Simulation summary

## La4CoNi (Pmc21)
DFT (r2SCAN) results
magnetization M: 0.00 μ_B/atom

## Al3BN4 (Cm)
DFT (r2SCAN) results
magnetization M: 0.00 μ_B/atom

## SrPd$_{4}$Al$_{8}$ (I4/mmm)
revTPSS results
magnetization M: 0.00 μ_B/atom

## K$_{2}$La$_{2}$O(BO$_{3}$)$_{2}$ (P2$_{1}$/c)
DFT (r2SCAN) results
magnetization M: 0.00 μ_B/atom

## HfZn$_{2}$Ga (P4/mmm)
DFT (r2SCAN) results
magnetization M: 0.00 μ_B/atom

## Li$_{2}$SrGeTe$_{4}$ (I$\bar{4}$2m)
r2SCAN+rVV10 results
magnetization M: 0.00 μ_B/atom

## Fe$_{3}$NiAs$_{4}$ (Pm)
DFT (r2SCAN) results
magnetization M: 0.23 μ_B/atom

## Sm2PdP2 (P63/mmc)
DFT (r2SCAN) results
remark: 4f moments left out
magnetization M: 0.00 μ_B/atom

## Mn$_{2}$CoSn$_{3}$ (Cmmm)
DFT (r2SCAN) results
magnetization M: 1.34 μ_B/atom

## ZnHf$_{4}$N$_{3}$ (P6$_{3}$/mmc)
DFT (r2SCAN) results
magnetization M: 0.00 μ_B/atom

## Er$_{2}$Cu$_{2}$Pb (P4/mbm)
DFT (r2SCAN) results
remark: 4f moments left out
magnetization M: 0.00 μ_B/atom

## Sc3InSe6 (R3)
r2SCAN0 results
magnetization M: 0.00 μ_B/atom

## C15 GdNi$_{2}$
DFT (r2SCAN) results
magnetization M: 2.35 μ_B/atom
experiment: saturation moment per atom 2.37 μB (cubic, low temperature, magnetization)

## C$_{2}$Cl$_{4}$F$_{2}$ (C2/m)
r2SCAN+D4 results
magnetization M: 0.00 μ_B/atom

## Ni$_{2}$AlGe$_{3}$ (C222$_{1}$)
DFT (r2SCAN) results
magnetization M: 0.00 μ_B/atom

## hexagonal close-packed Os
DFT (r2SCAN) results
magnetization M: 0.00 μ_B/atom

## PbZrO$_{3}$ (Amm2)
DFT (r2SCAN) results
magnetization M: 0.00 μ_B/atom

## Ag$_{2}$TeI$_{4}$ (I4/m)
r2SCAN+rVV10 results
magnetization M: 0.00 μ_B/atom

## Sc$_{3}$TaN$_{4}$ (Cmmm)
DFT-PBEsol results
magnetization M: 0.00 μ_B/atom

## alpha-MnMoO$_{4}$ (C2/m)
r2SCAN+U+rVV10 results
magnetization M: 0.00 μ_B/atom

## WCdMg2O6 (P2_1)
DFT (r2SCAN) results
magnetization M: 0.00 μ_B/atom

## Sc$_{4}$Co$_{4}$Ge$_{7}$ (I4/mmm)
DFT (r2SCAN) results
magnetization M: 0.00 μ_B/atom

## AgHg2AlTe4 (I-4)
r2SCAN+rVV10 results
magnetization M: 0.00 μ_B/atom

## In$_{3}$GaO$_{6}$ (R3)
r2SCAN+rVV10 results
magnetization M: 0.00 μ_B/atom

## HfGe$_{2}$O$_{6}$ (P4$_{2}$/mnm)
DFT (r2SCAN) results
magnetization M: 0.00 μ_B/atom

## In$_{2}$Ga$_{3}$As$_{3}$S$_{3}$ (Pmm2)
r2SCAN+rVV10 results
magnetization M: 0.00 μ_B/atom

## Li$_{4}$MgAu (P6/mmm)
DFT (r2SCAN) results
magnetization M: 0.00 μ_B/atom

## MgZrO3 (R-3)
r2SCANh results
magnetization M: 0.00 μ_B/atom

## Ru$_{3}$Si$_{7}$ (Im$\bar{3}$m)
DFT-PBEsol results
magnetization M: 0.00 μ_B/atom

## Y$_{3}$Zn$_{4}$Si$_{4}$ (Immm)
DFT (r2SCAN) results
magnetization M: 0.00 μ_B/atom

## PrVO4 (I41/amd)
r2SCAN+rVV10 results
remark: 4f moments left out
magnetization M: 0.00 μ_B/atom

## SrGa$_{2}$O$_{4}$ (Pnma)
DFT (r2SCAN) results
magnetization M: 0.00 μ_B/atom